Calculated properties

Within GGA-PBEsol, the cesium chromium iodide Cs$_{2}$CrI$_{4}$ (Cmce) is found to have a width W of the frontier d bands of 2.22 eV, a strongest hopping in the frontier d bands of 0.315 eV and a spread of the frontier d orbitals' levels of 0.86 eV.

the strontium ruthenium oxide SrRu$_{2}$O$_{6}$ (P$\bar{3}$1m) was studied in GGA-PBEsol, where its width W of the frontier d bands equals 2.27 eV, its strongest hopping in the frontier d bands equals 0.361 eV and its spread of the frontier d orbitals' levels equals 0.18 eV.

the lithium nickel bromide LiNiBr$_{3}$ (R3c) (bands: r2scan) was studied in r²SCAN, where its width W of the frontier d bands equals 1.39 eV, its strongest hopping in the frontier d bands equals 0.214 eV and its spread of the frontier d orbitals' levels equals 0.00 eV.

Within GGA-PBEsol, the lithium aluminum chromium oxide Li$_{2}$AlCrO$_{4}$ (P2/c) is found to have a width W of the frontier d bands of 1.16 eV, a strongest hopping in the frontier d bands of 0.377 eV and a spread of the frontier d orbitals' levels of 0.08 eV.

the lithium ruthenium oxide LiRuO$_{3}$ (R3c) (bands: r2scan) was studied in r²SCAN, where its width W of the frontier d bands equals 2.64 eV, its strongest hopping in the frontier d bands equals 0.361 eV and its spread of the frontier d orbitals' levels equals 0.22 eV.

Within r²SCAN, TiBr2Cl (Cmcm) (bands: r2scan) is found to have a width W of the frontier d bands of 1.03 eV, a strongest hopping in the frontier d bands of 0.192 eV, a dimensions in which the strong hoppings join the ions of 2 and a spread of the frontier d orbitals' levels of 0.11 eV.

Within r²SCAN, lanthanum chromate(V) (P2₁/c, #14) (bands: r2scan) is found to have a width W of the frontier d bands of 0.63 eV, a strongest hopping in the frontier d bands of 0.075 eV, a dimensions in which the strong hoppings join the ions of 2 and a spread of the frontier d orbitals' levels of 0.11 eV.